Simulation summary

Zr8CuRuRh2 [I4/mmm] by r2SCAN+SOC => theoretical electronic band gap 0.0 eV
InGaSTe [Pm], +2% biaxial strain in the (001) plane by DFT-HSE06 => theoretical electronic band gap 1.6 eV